[r2SCAN+rVV10] RhCu5 in P4/mmm, (110) surface, 3.7 Å film: work function Φ = 4.86 eV
[r2SCAN+D3(BJ)] PdCu5Zn6 in Cmmm, neutral Cu vacancy (site 2 of 3), 36-atom cell, from the pure elements: energy of formation = 0.83 eV
[r2SCAN] MnCo4Ge6 in I-42m, Ga substituting for Ge (4-fold site), 1 in 18: cell length a = 6.083 Å, c = 8.565 Å, ⟨d_NN⟩ (dopant site, 4-fold coordination) = 2.362 Å, atomic volume change ΔΩ/Ω_0 = -0.031 %
[HISS+SOC] Re5Ta2 in C2/m, #12: D(E) averaged from about 0.4 eV below to about 0.4 eV above E_F = 0.492 states/eV per atom